* CaAs2O6 (P-31m), temperature: 1600: PET-MAD, by classical dynamics at 300 K linear CTE at room temperature (MD, universal potential) 8.9 ppm/°C
* Co3MnSi4 (R3), temperature: 1600: PET-OMat, by classical dynamics at 300 K linear CTE at room temperature (MD, universal potential) 11.4 ppm/°C